First-principles data

TbZn (space group Pm-3m) / PBE / bulk elastic modulus: 57 GPa